formula  space group  functional  average distance from the Si site to its 6 nearest neighbors [Å]
monoclinic Zr₂Nb₂Si₃  C2/m  r2SCAN  2.568